First-principles data

1. reaction WH2Cp2* → WH2(Cp)* + (Cp)* on W(110): optB88-vdW//rev-vdW-DF2 (remark: the same calculation in rev-vdW-DF2 missed its lab check; the barrier may be too low, as DFT didn't follow the whole path; the barrier may be far too high, as the path may not begin at the reactant's lowest pose; it probably has a faster way to split) forward barrier Ea,fwd, referenced to the adsorbed reactant 0.52 eV, Ea,app (from the gas-phase reactant) -4.29 eV
2. gas-phase reaction NbCl4(NEt2) → NbCl4 + NEt2: PBE0-D3(BJ) (remark: not checked against measurements) DH_298 (bond dissociation enthalpy) 236.9 kJ mol⁻¹, ΔS of reaction at T = 298 K and p = 1 bar 200 J/(mol K)
3. the aqueous cleavage of the Si-N bond of SiF2-NH in the ring SiF2NH(SiH2NH)2 (a cluster model of silicon nitride) by acid hydrolysis with H3O⁺, 3 further explicit waters, etchant at 1 mol/L, an alternative to the lowest path found, associative path: ωB97M-V/C-PCM//B3LYP-D4 (remark: this method missed its lab check; rough, as a constrained structure stands in for a saddle; ωB97M-V's Si-N barriers are far below those from measured etch rates) Gibbs energy of activation at 25 °C taken as the largest increase from the reactants or any preceding minimum 58.4 kJ mol⁻¹
4. adsorbate-free Ru (0001) facet, surface Ru atom (bonded to 9 Ru, and to 2 C and Ru of the adsorbate; level with the adsorbate-free surface's top heavy atom) beside the adsorbed product of the step Ru(dmbd)(CO)3 → Ru(dmbd)(CO)2* + CO* (dmbd = 2,3-dimethylbutadiene), adsorbed at a surface density of 0.99 × 10¹⁴ per cm²: PBEsol ΔSCF on r2SCAN+rVV10 geometries (remark: its lab check passed, but had no case like this; the product may have lower forms) Ru 3d5/2 XPS peak position on a Fermi-referenced binding-energy scale calibrated with one measured line 279.81 eV, Ru 3d5/2 relative binding energy (substrate line set to zero) -0.18 eV
5. baddeleyite-type hafnium oxide, Zr-N pair (Zr(Hf)–Nᵢ), charge +2, C1 symmetry, local vibrational mode: the highest of 2: RPBE at r2SCAN's lattice (remark: its lab check passed, but had no case like this) mode frequency (harmonic) 1060 cm-1
6. interstitial O in a stack of orthorhombic Hf0.5Zr0.5O2 between TiN(111) electrodes, 6.7 Å from the electrode's outer plane at interface 1, in the orthorhombic Hf0.5Zr0.5O2, 6.3×10¹³ per cm²: LAK (remark: one site in one model; the defect moves or rebonds away from this site) Bader electrons gained by the electrode from the defect -0.55, Q_Bader(O) -1.37 e
7. Na_Ta substitutional defect in amorphous Ta₂N, mean value over the sites sampled: r2SCAN meta-GGA (remark: a learned potential made the glass) Bader charge of Na 0.79 e, volume of the Bader basin of Na 6.8 Å3, m_Na 0.0 Bohr magnetons, nearest-neighbor distance of Na 2.25 Å
8. wurtzite Ga₀.₇₅Sc₀.₂₅N containing 16.7 at.% aluminum relative to total cations, fully relaxed, one Ga₂₈Sc₁₂Al₈N₄₈ SQS, uniform switching through the layered hexagonal (P6_3/mmc) structure: HSE06 on r2SCAN+rVV10 geometries (remark: not checked against measurements) activation barrier for ferroelectric switching 243.5 meV per formula unit